First-principles data

Ru(0001) (clean surface), reaction hexyne → C6H9* + H* (by C-H scission; hexyne = 3-hexyne), 1.01 nm² supercell, gas pressure 10 Pa | transition-state theory on optB88-vdW//r²SCAN+rVV10 (remark: r2SCAN+rVV10 missed its lab check on sticking probabilities; assumes that the H is carried off) | log10 of the net rate per site in s⁻¹ at 150 °C, ignoring competing reactions 4.5 | log10 of the net rate per site in s⁻¹ at 250 °C, ignoring competing reactions 4.4 | log10 of the net rate per site in s⁻¹ at 350 °C, ignoring competing reactions 4.4 | log10 of the net rate per site in s⁻¹ at 450 °C, ignoring competing reactions 4.3
amorphous Al2O3 with 7.2 OH per nm², reaction Mo(CO)6 → Mo(CO)5* + CO at a full inhibitor layer of aniline (bound by aniline + OH* → C6H6N* + H2O; 4.5 per nm²), less one molecule per cell,, 1.11 nm² cell, gas at 10 Pa | transition-state theory on HSE06-D3(BJ)//r²SCAN+rVV10 (remark: not checked against measurements; no saddle was found; one patch of a glass that a learned potential made; the products lie above the transition state; the slab has a lower form; with estimated vibrations) | log10 of the net rate per site in s⁻¹ at 150 °C, ignoring competing reactions -24.6 | log10 of the net rate per site in s⁻¹ at 250 °C, ignoring competing reactions -19.9 | log10 of the net rate per site in s⁻¹ at 350 °C, ignoring competing reactions -16.6